crystal  symmetry  system  theory  remark  formation enthalpy [eV]
AlRhRuSi  F4̄3m  point defect V_Al⁰, 32-atom supercell, referenced to the pure elements  PET-OMat-S (machine-learned potential)  -  1.00
Mn₂CrC  Cmcm  point defect V_C⁰, 24-atom supercell, referenced to the pure elements  DFT-r2SCAN  -  0.81
Ga₃B₅N₄As₄  Cm  point defect As_Ga⁰ (next to 1 N), 32-atom supercell, referenced to the pure elements  r²SCAN+rVV10  doubtful  1.03
ScV4Al8  I4/mmm  neutral Al vacancy (12-fold site), 26-atom cell, from the pure elements  r²SCAN+rVV10  -  3.14
Al₃ZnAg₄Sr₂  P4̄m2  point defect V_Al⁰ (5-fold site), 40-atom supercell, referenced to the pure elements  DFT (LDA)  doubtful: it includes the strain energy of another functional's geometry  1.36
Al₈N₇P  Cm  point defect V_Al⁰ (site 2 of 8), 32-atom supercell, referenced to the pure elements  DFT (LDA)  doubtful: it includes the strain energy of another functional's geometry  4.40
ZnPt₆W  P4/mmm  point defect V_W⁰, 32-atom supercell, referenced to the pure elements  r²SCAN+SOC  doubtful: it includes the strain energy of another functional's geometry  0.79
ordered Sn₀.₂Ge₀.₈S₀.₄Te₀.₆  Cm  point defect S_Ge⁰ (site 1 of 4), 30-atom supercell, referenced to the pure elements  DFT-HSE06  doubtful: it includes the strain energy of another functional's geometry  1.44